Crystal, Symmetry, System, measured, Method, Remark, Result
monoclinic TiNb3Hf2C6, #12, "(100) surface, 9.5 Å slab", -, hybrid DFT (HSE06), -, workfunction 3.6 eV
CsAsF4, C2, "(100) surface, 19.0 Å film", -, hybrid DFT (HSE06), -, surface energy γ 0.1 J/m²
orthorhombic Ga5Cu2Ba, #71, "(010) surface, 17.7 Å slab", -, hybrid DFT (HSE06), -, workfunction 4.0 eV
Au8Sb, -, "(110) film, about 13 Å thick, with Cu for the outermost Au", -, HISS, -, workfunction 4.1 eV
VZr2Se6, -, "substitutional antimony impurity at the selenium site (Sb_Se) in a sheet, substituted fraction x = 1/24", -, DFT (r2SCAN), doubtful, workfunction 5.6 eV
trigonal Zn5MgTe6, #156, "substitutional arsenic impurity at the tellurium site (As_Te) (site 5 of 6), substituted fraction x = 1/18", -, DFT (r2SCAN), -, unit-cell parameter a 4.321 Å; lattice parameter c 21.50 Å; average nearest-neighbor distance at the 4-coordinate dopant site 2.422 Å; relative change in mean atomic volume -1.490 %
tetragonal dizirconium silicide (Zr2Si), #139, -, Zr2Si (I4/mcm): formation enthalpy -210 kJ/mol (298 K), r²SCAN+rVV10, -, E_f -0.8 eV atom⁻¹
tetragonal In6Co, #123, -, -, DFT (r2SCAN), -, electronic density of states near the Fermi level (within about 0.4 eV) 0.581 states/eV per atom
orthorhombic Sc5Sb4S, #71, -, -, DFT (r2SCAN), -, ρ 5.146 g cm⁻³; average distance from each atom to its closest neighbor 2.844 Å; unit-cell parameter a 4.046 Å; lattice parameter b 5.798 Å; lattice parameter c 20.46 Å; average bond length from Sb to its 6 closest atoms 2.911 Å
monoclinic SnPt3SeS7, #8, -, -, TASK, -, theoretical largest energy gap near the Fermi level 1.152 eV; theoretical energy gap between occupied and unoccupied states 1.152 eV
tetragonal scheelite bismuth vanadate, #88, "(101) surface, 4.7 Å slab", -, r²SCAN+D3(BJ)-ATM, -, E_vac − E_VBM 6.9 eV
rhombohedral AcNaPo2, #166, "(10-10) surface, 8.3 Å slab", -, HSEsol, -, E_vac − E_VBM 4.7 eV
tetragonal PdPtCo2, #129, "(100) surface, 5.3 Å slab", -, DFT (r2SCAN), -, magnetic moment per atom 1.2 μ_B/atom
rhombohedral CoPtO2, #166, "substitutional calcium impurity at the platinum site (Ca_Pt), Ca doping level: 7.69%", -, mBEEF, -, electronic density of states near the Fermi level (within about 0.4 eV) 0.141 states/eV per atom
orthorhombic In2AuCa, #63, -, -, hybrid DFT (HSE06), doubtful, electronic density of states near the Fermi level (within about 0.2 eV) 0.272 states/eV per atom
Zn2Ti3O, -, "(001) surface slab, approximately 8 Å thick, indexed in the ordered unit cell, with Zr on the outermost Ti sites", -, DFT (r2SCAN), -, theoretical VBM–CBM gap 0.0 eV